Computed values

[r²SCAN] calcium manganese fluoride CaMnF6 in Fm-3m, no. 225, (001) surface, 12.1 Å film: electron affinity = 5.92 eV
[r²SCAN] Sc2BiSe in R-3m, Ti substituting for Sc, 1 in 14: lattice constant a = 4.011 Å, lattice constant c = 20.07 Å, mean distance from the doped site to its 6 nearest neighbours = 2.825 Å, change in volume per atom = -0.992 %
[GGA-PBEsol] indium niobium oxide InNbO4 in P2/c, no. 13, (001) surface, 7.7 Å film: electron affinity = 3.97 eV
[LDA] In3Ga5P7As in Pmm2, no. 25, neutral indium vacancy (site 1 of 3), 32-atom cell, from the pure elements (remark: doubtful: it includes the strain energy of another functional's geometry): defect formation energy = 4.19 eV